Calculated properties

compound & symmetry & method & result \\
\hline
Sc₅NiPt₄ & P4/mmm & r2SCAN meta-GGA & mean Sc Bader volume 10.2 Å³; mean Ni Bader volume 20.8 Å³; mean Pt Bader volume 25.3 Å³ \\
CaMn₅P₃ & Cmcm & r2SCAN meta-GGA & mean Ca Bader volume 13.8 Å³; mean Mn Bader volume 12.1 Å³; mean P Bader volume 21.0 Å³ \\
Li₂CdHfF₈ & I4̄ & r2SCAN meta-GGA & mean Li Bader volume 3.1 Å³; mean Cd Bader volume 13.2 Å³; mean Hf Bader volume 9.2 Å³; mean F Bader volume 13.3 Å³ \\
Cs₂ThBr₄Cl₂ & C2/m & r²SCAN+rVV10 & mean Cs Bader volume 39.4 Å³; mean Th Bader volume 20.4 Å³; mean Br Bader volume 40.2 Å³; mean Cl Bader volume 34.8 Å³ \\
Sr2Pd4In3Sb & P-4m2 & r2SCAN meta-GGA & mean Sr Bader volume 20.0 Å³; mean Pd Bader volume 25.0 Å³; mean In Bader volume 22.6 Å³; mean Sb Bader volume 27.5 Å³ \\
C₁₈H₁₆N₄O & C2/c & r²SCAN+rVV10 & mean C Bader volume 10.7 Å³; mean H Bader volume 5.5 Å³; mean O Bader volume 19.6 Å³; mean N Bader volume 13.7 Å³ \\
Pb₅Bi₂Po₂S₆ & P3̄m1 & r²SCAN+rVV10 & mean Pb Bader volume 24.5 Å³; mean Bi Bader volume 26.2 Å³; mean Po Bader volume 41.5 Å³; mean S Bader volume 28.1 Å³ \\
RbAlBr₆ & P1 & r²SCAN+rVV10 & mean Rb Bader volume 29.4 Å³; mean Al Bader volume 5.3 Å³; mean Br Bader volume 39.0 Å³ \\
CH₃N₂ORb & Pbca & r²SCAN+rVV10 & mean Rb Bader volume 25.9 Å³; mean C Bader volume 4.3 Å³; mean O Bader volume 15.3 Å³; mean N Bader volume 17.1 Å³; mean H Bader volume 3.1 Å³ \\
K2Ge(IO3)6 & R-3 & r2SCAN meta-GGA & mean K Bader volume 19.6 Å³; mean Ge Bader volume 6.1 Å³; mean I Bader volume 16.0 Å³; mean O Bader volume 14.9 Å³ \\
Ag2O & Cmcm & r2SCAN meta-GGA & mean Ag Bader volume 18.1 Å³; mean O Bader volume 11.1 Å³ \\
Mg2RhBi & P4/mmm & r2SCAN meta-GGA & mean Mg Bader volume 6.6 Å³; mean Rh Bader volume 32.2 Å³; mean Bi Bader volume 36.4 Å³ \\